First-principles data

We ran MS1 on NiTiHf₂ (space group P4/mmm) and found that its N(E) within ~0.4 eV of EF is 1.051 states/eV per atom.
When Al₄CuRuW₂ (space group Pmm2) is calculated with rev-vdW-DF2, the N(E) within ~0.4 eV of EF is 0.526 states/eV per atom.
We ran DFT (LDA) on the Oᵢ⁰ defect in W₄SrO₁₂ (space group Im3̄m) (periodic cell with 34 atoms) and found that its N(E) within ~0.4 eV of EF is 0.367 states/eV per atom.
When the Pd_Mn⁰ defect in L12 Pd₃Mn (space group Pm3̄m) (periodic cell with 32 atoms) is calculated with hybrid DFT (HSE06), the N(E) within ~0.4 eV of EF is 0.417 states/eV per atom and the highest spin moment of any atom is 4.500 μB.
When Ru5PdGa6 (space group Immm) is calculated with hybrid DFT (HSE06), the N(E) within ~0.4 eV of EF is 0.332 states/eV per atom.
When Co₄MoTi₅ (space group P4/mmm) is calculated with BEEF-vdW, the N(E) within ~0.4 eV of EF is 1.141 states/eV per atom.
When the Hᵢ⁰ defect in W₂VB₂ (space group P4/mbm) (periodic cell with 30 atoms) is calculated with DFT (r2SCAN), the N(E) within ~0.4 eV of EF is 0.422 states/eV per atom.
We ran DFT (r2SCAN) on Cd₄Pt (space group I4/m) and found that its N(E) within ~0.4 eV of EF is 0.250 states/eV per atom.
We ran hybrid DFT (HSE06) on the Vac_Sc⁰ defect in PtCo₃Sc₂ (space group P6₃/mmc) (periodic cell with 36 atoms) and found that its N(E) within ~0.4 eV of EF is 0.429 states/eV per atom, its spin polarization around the Fermi energy is -25.96 %, its M_tot per cell is 23.05 μB and its highest spin moment of any atom is 1.892 μB.
We ran DFT (PBEsol) on Co substituting for Ir in BaIr2In9 (space group P6/mmm) (1 in 4) and found that its N(E) within ~0.4 eV of EF is 0.285 states/eV per atom.
When the Ga_Pt defect in PtTe₂ (space group C2/m) (on 1 of 12 sublattice sites) is calculated with optB88-vdW, the N(E) within ~0.4 eV of EF is 0.269 states/eV per atom.
When the (112̄0) facet of Sc₂AsTe (space group P6₃/mmc) (9.8 Å thin film) is calculated with DFT (PBEsol), the N(E) within ~0.4 eV of EF is 0.501 states/eV per atom.
When V2PtSi2 (space group P4/mbm) is calculated with hybrid DFT (HSE06), the N(E) within ~0.4 eV of EF is 0.462 states/eV per atom.
We ran MS2 on GaFe₆Ge (space group P6̄m2) and found that its N(E) within ~0.4 eV of EF is 0.628 states/eV per atom, its spin polarization around the Fermi energy is -19.76 % and its highest spin moment of any atom is 2.342 μB.
We ran r²SCAN+D3(BJ) on MoV₂Se₆ (space group P1̄) and found that its N(E) within ~0.4 eV of EF is 0.409 states/eV per atom.
When Hg₅InCa₁₀ (space group Cmme) (large pair separation) is calculated with hybrid DFT (HSE06), the N(E) within ~0.4 eV of EF is 0.696 states/eV per atom.